Simulation summary

PtSnSeS₂ in #12, (010) biaxial strain, ε_∥ = -2.25%, ε_⊥ = 0 | HSE06 hybrid DFT | computed electronic band gap 2.01 eV
Zr₂Hf₂CoIrSi₄ in #21 | HSE12s | D(E) averaged from about 0.2 eV below to about 0.2 eV above E_F 0.413 states/eV per atom | spin polarization near E_F 13.76 % | largest atomic spin magnetic moment 1.986 μB